{"compound": "Sn3SiGe4", "space_group": "P-43m", "method": "PET-OMat-S (machine-learned potential)", "energy of formation [eV per atom]": 0.06}